Calculated properties

Calculations on V₃SnSe₈ (P3̄m1) with r²SCAN+D3(BJ) (remark: doubtful: the cell and its end members may not have kept one structure) yield an excess enthalpy over a mechanical mixture of P3̄m1 SnSe₂ and P3̄m1 VSe₂ of 71.65 meV per atom.